Formula; Space group; Theory; Remark; Magnetic moment per atom [Bohr magnetons per atom]
Rb₄Ni₁₁O₂₄; P1̄; r2SCAN+U; -; 0.00
V₃OsBe₈; P3m1; r2SCAN meta-GGA; -; 0.00
Bi₆As₁₀O₂₃; P1; r2SCAN+rVV10; -; 0.00
NiRu₁₅Si₁₆; Fm3̄m; r2SCAN meta-GGA; -; 0.00
Sc₆Nb₂C₇; Fm3̄m; r2SCAN meta-GGA; -; 0.06
AgTiTaO₅; P1̄; HSE06 hybrid DFT; -; 0.00
Sc2CSe; Fd-3m; r2SCAN meta-GGA; -; 0.00
CaV₂O₆; I4/mmm; r2SCAN+rVV10; -; 0.00
AgTa3V2O13; C2; r2SCAN+rVV10; -; 0.00
La15CuO24; I4/m; HSEsol; -; 0.00
SiTe3; Pnma; r2SCAN+rVV10; -; 0.00
BaIn₂Te₄; Cccm; r2SCAN+rVV10; -; 0.00
ilmenite LiNbO₃; -; r2SCAN meta-GGA; -; 0.00
Co2NiPt4Cu2; P-3m1; r2SCAN meta-GGA; -; 0.00
Na(HNO3)3(NO3); R3; r2SCAN+rVV10; -; 0.00
LiYH₄; Pban; HSEsol; -; 0.00
Ge₅TeSe₄; C2/m; r2SCAN meta-GGA; -; 0.00
Ni₃(HNO₃)₂(NO₃)₆; P2₁/c; r2SCAN+U+rVV10; the magnetic order is undecided; 0.16
FeCoB; Ima2; r2SCAN meta-GGA; -; 1.24
Li₆Rh₄Pt₈Ge₃Si₃; P3̄m1; r2SCAN+rVV10; -; 0.00
LaInN2; Pna21; HSE06 hybrid DFT; -; 0.00
Bi₇Cu₈TcO₈Se₈; P4mm; r2SCAN meta-GGA; the magnetic order is undecided; 0.12
Co₃SeS₅; P2₁; r2SCAN meta-GGA; -; 0.33
CuInTe₂; P2₁2₁2₁; r2SCAN+rVV10; -; 0.00
Sc₂O₂S; P6₃/mmc; HSE06 hybrid DFT; -; 0.00
TiW₄C₅; P6̄m2; r2SCAN meta-GGA; -; 0.00
Mn₂₃B₆; Fm3̄m; r2SCAN meta-GGA; the magnetic order is undecided; 0.23
TiFeRuSi; F4̄3m; r2SCAN meta-GGA; -; 0.00
BaSr3Ga2Nb2O12; Ibam; r2SCAN meta-GGA; -; 0.00
YGeCl; P4/nmm; r2SCAN+rVV10; -; 0.00
GaAlSb₂; I4̄2d; HSE06 hybrid DFT; -; 0.00
PaBeAl₃C₄; Cm; r2SCAN meta-GGA; -; 0.00